Computed values

At the r2SCAN+rVV10 level, a substitutional Pt impurity at the Zn site in orthorhombic copper zinc silicon sulfide (1/4 substitution) shows a substitutional energy of 2.7 eV. According to LDA, a substitutional Si impurity at the As site in ordered GaP₀.₅As₀.₂₅Sb₀.₂₅ (P222₁) (1/4 substitution) (remark: doubtful: it includes the strain energy of another functional's geometry) has a substitutional energy of 1.2 eV. At the r2SCAN+rVV10 level, neutral interstitial Ge in ordered YNi₂Sn₀.₅Ge₁.₅ (P-4m2) (simulation box of 30 atoms) shows a density of states within about 0.4 eV of the Fermi energy of 0.496 states/eV per atom. According to rVV10, a 2D sheet of SnZr₄Se₁₀ (C2/m) (1-layer-thick film) has an E_f of -1.0 eV/atom. According to PBEsol, a SnCsS₃(110) slab (P-1) (film 10.8 angstroms in thickness) has an IP of 5.3 eV. At the MACE-MPA-0 (machine-learned potential) level, a neutral Ca vacancy (next to 3 Ca, 1 Mg and 12 Pd) in Ca3MgPd8 (P1) (36-atom cell, from the pure elements) shows a defect formation enthalpy ΔHf of 2.4 eV. At the r2SCAN level, a substitutional Mg impurity at the Ti site (site 1 of 2) in Ti₂Si₂MoC₅ (P3m1) (1/8 substitution) shows a substitutional energy of 2.3 eV. At the PBEsol level, a (110) thin film of AgZr₂Hf (thickness ≈ 9 Å, Ti substituted for the outermost Zr) shows a mean nearest-neighbour distance of 2.873 Å, a thickness d from the bottommost to the topmost atom of 6.492 Å and a distance from a substituted site to the nearest host atom in the film of 2.827 Å. At the SCAN+rVV10 level, a neutral O interstitial defect in Al₄Rh₃Ru (Pmmm) (simulation box of 32 atoms) shows a density of states within about 0.4 eV of the Fermi energy of 0.248 states/eV per atom. At the HSE06 level, a Pb₂MgSSe₂(100) slab (Imm2) (film 4.1 angstroms in thickness) shows a calculated Eg of 2.6 eV. According to r2SCAN+rVV10, a CrCs₂F₆(110) slab (Fm-3m) (film 6.3 angstroms in thickness) has a highest spin magnetic moment among all atomic sites of 1.698 Bohr magnetons. At the HSE12s level, a Zr₇Hf₂(10-10) slab (P-62m) (film 22.4 angstroms in thickness) shows a density of states within about 0.2 eV of the Fermi energy of 1.016 states/eV per atom.